First-principles data

crystal	case	functional	remark	surface energy [J/m²]
(011) surface of Pca2_1 Hf0.5Zr0.5O2	polar axis c, with water at a chemical potential of -1.5 eV from a free molecule's energy at 0 K, lowest termination found, mean of both sides, with H⁺ taken off on the polarization's positive face and H⁺ added on its negative one	r2SCAN+rVV10	this method missed its lab check	1.67
surface of monoclinic P21/c HfO2 cut parallel to the (110) plane	with water at a chemical potential of -1.0 eV from a free molecule's energy at 0 K, lowest termination found	r2SCAN+rVV10	this method missed its lab check	0.99